DFT results

When a bismuth substitutional on lanthanum (Bi_La) in A-type La2O3 (charge -2, atom: Bi with 4 O at 2.34 to 2.48 Å, part of the defect) is calculated with r2SCAN ΔSCF (remark: such values missed their lab check, which had only other elements; metastable, as the same atoms form a lower defect; the frozen core may make Bi's shifts too large), the Bi 4f XPS chemical shift vs. Bi on the La site (q = 0) is -1.66 eV, the initial-state contribution to the Bi 4f core-level shift relative to substitutional Bi on the La site in charge state 0 is -1.33 eV and the final-state component of the Bi 4f CLS (vs. Bi_La with q = 0) is -0.33 eV.